{"compound": "GeSb2Se4", "space_group": "R3m, rhombohedral", "system": "2D sheet, 1 layer", "method": "AM05", "remark": "doubtful", "valence band maximum below the vacuum level [eV]": 4.8}
{"compound": "Ga2GeSiO7", "space_group": "Cm, monoclinic", "system": "(010)-oriented surface, 4.1 Å film", "method": "PBE+D3(BJ)", "valence band maximum below the vacuum level [eV]": 6.2}
{"compound": "gallium nitride GaN", "system": "(110) thin film, about 11 Å thick, with Al for the outermost Ga", "method": "PBE0@PBE", "valence band maximum below the vacuum level [eV]": 6.8}
{"compound": "Mo3S4Se2", "system": "sheet", "method": "r2SCAN+D3(BJ)-ATM", "remark": "doubtful", "valence band maximum below the vacuum level [eV]": 6.2}
{"compound": "CdZnSe2", "space_group": "Pmc21", "system": "(010) surface, 7.2 Å film", "method": "HSE06@PBE", "valence band maximum below the vacuum level [eV]": 6.2}
{"compound": "Al3N2As", "space_group": "Imm2", "system": "(100) surface, 4.9 Å film", "method": "r2SCAN+SOC", "valence band maximum below the vacuum level [eV]": 5.3}
{"compound": "BiSbSTe2", "space_group": "R3m, rhombohedral", "system": "2D sheet, 3 layers", "method": "r2SCAN+D4", "remark": "doubtful", "valence band maximum below the vacuum level [eV]": 4.1}
{"compound": "InGaSTe", "system": "2D sheet", "method": "HSE06", "remark": "doubtful", "valence band maximum below the vacuum level [eV]": 5.7}